Simulation summary

Task: estimate the r²SCAN result for WCePbO$_6$ (space group #163).
Answer: cell volume per atom 16 Å^3/atom

Task: estimate the r²SCAN result for W7Co6 (space group R-3m).
Answer: interband ε$_2$ at 3 eV 24 and interband ε$_2$ at 5 eV 14

Q: What does r²SCAN give for rubidium strontium orthophosphate (space group #62)?
A: The electron DOS mass m$_{de}$ is 0.45 m0, the conduction band effective density of states N$_c$ at room temperature is 7.6e+18 per cm³, the ΔE to next CB is 1.06 eV, the hole effective mass is 4.2 m0, the hole DOS mass m$_{dh}$ is 3.9 m0 and the effective density of states in the valence band at room temperature is 2e+20 per cm³.

Q: What does r2SCAN+rVV10 give for RbCu2SbBr6 (space group R-3)?
A: The main component V$_{zz}$ of the EFG tensor at Rb is -2.72 ×10²¹ V/m², the (V$_{xx}$ − V$_{yy}$)/V$_{zz}$ at the Rb site is 0.00, the magnitude of C$_Q$(Rb) is 8.79 MHz, the highest Rb NQR frequency is 4.39 MHz, the main component V$_{zz}$ of the EFG tensor at Cu is 8.88 ×10²¹ V/m² and the (V$_{xx}$ − V$_{yy}$)/V$_{zz}$ at the Cu site is 0.00.

Q: What does r2SCAN+rVV10 give for Ag2HgSnTe3S (space group Cm)?
A: The magnitude of C$_Q$(S) is 17.7 MHz and the highest S NQR frequency is 8.97 MHz.

Q: What does r²SCAN give for Nb$_2$Ta$_8$Zr (space group #12)?
A: The main component V$_{zz}$ of the EFG tensor at Zr is 5.06 ×10²¹ V/m², the (V$_{xx}$ − V$_{yy}$)/V$_{zz}$ at the Zr site is 0.09, the magnitude of C$_Q$(Zr) is 21.5 MHz, the highest Zr NQR frequency is 6.45 MHz, the main component V$_{zz}$ of the EFG tensor at Nb is 1.04 ×10²¹ V/m² and the (V$_{xx}$ − V$_{yy}$)/V$_{zz}$ at the Nb site is 0.19.

Q: What does r²SCAN give for AgMnZr$_2$ (space group #123)?
A: The colour parameter L* is 81, the colour parameter a* is 3, the b* is 8 and the CIE 1976 a,b chroma is 9.

Q: What does r²SCAN give for 57Fe Mössbauer spectroscopy of PtRhFe$_2$ (space group #123)?
A: The Fe Mössbauer shift δ (w.r.t. alpha-Fe) is 0.11 mm/s, the QS(Fe) is -0.11 mm/s, the main component V$_{zz}$ of the EFG tensor at Fe is -0.63 ×10²¹ V/m², the (V$_{xx}$ − V$_{yy}$)/V$_{zz}$ at the Fe site is 0.00 and the μ$_{spin}$ in the Fe atomic sphere is 3.33 μB.

Q: What does r²SCAN give for ordered NbAs$_{0.5}$P$_{0.5}$ (space group #44)?
A: The NN Nb–P separation is 2.54 angstrom and the NN Nb–As separation is 2.61 angstrom.

Q: What does r²SCAN give for Rb$_2$PdN$_2$O$_4$Cl$_2$ (space group #64)?
A: The elastic tensor component C$_{11}$ is 47.5 GPa, the elastic tensor component C$_{12}$ is 8.7 GPa, the elastic tensor component C$_{13}$ is 10.0 GPa, the elastic tensor component C$_{22}$ is 27.2 GPa, the elastic tensor component C$_{23}$ is 10.6 GPa and the elastic tensor component C$_{33}$ is 19.7 GPa.

Q: What does r2SCAN+rVV10 give for Nb$_3$Cu$_2$S$_6$ (space group #156)?
A: The transport spin polarization P$_t$ is -1 %.

Task: estimate the r²SCAN result for Zn$_6$AgMn (space group #123).
Answer: NN Mn–Zn separation 2.66 angstrom, Zn–Zn nearest-neighbor distance 2.66 angstrom and NN Ag–Zn separation 2.73 angstrom

Q: What does r2SCAN+rVV10 give for Pu$_2$NpLi$_3$Te$_6$ (space group #12)?
A: The per-atom electron population of the occupied Te(5s) states is 1.7, the centre of gravity of the occupied Te 5s states with respect to the top of the valence band is -10.69 eV, the per-atom electron population of the occupied Te(5p) states is 4.6 and the centre of gravity of the occupied Te 5p states with respect to the top of the valence band is -2.32 eV.

Q: What does r2SCAN+rVV10 give for BiICl2 (space group C2/m)?
A: The ΔE$_{hull}$ is 24 meV per atom, the energy of cohesion is 2.62 eV per atom, the crystal density is 4.79 g/cc and the ΔE$_f$ with SOC is -0.871 eV per atom.

Q: What does r2SCAN+rVV10 give for C11H9NO4 (space group P-1)?
A: The valence-band separation E$_{v1}$ − E$_{v2}$ is 0.26 eV.

Task: estimate the r²SCAN result for PbRa$_4$O$_5$ (space group #79).
Answer: ⟨V$_{Bader}$⟩(Ra) 28.2 Å^3, ⟨V$_{Bader}$⟩(Pb) 25.7 Å^3 and ⟨V$_{Bader}$⟩(O) 17.1 Å^3